Computed values

| compound | space group | system | functional | theoretical E_gap [eV] |
|---|---|---|---|---|
| trigonal Sn2PtSSe5 | P3m1, no. 156 | at a pressure of 4 GPa | LDA (VWN) | 0.00 |
| monoclinic BiAsTe3 | P2_1/m, no. 11 | - | optB86b-vdW | 0.46 |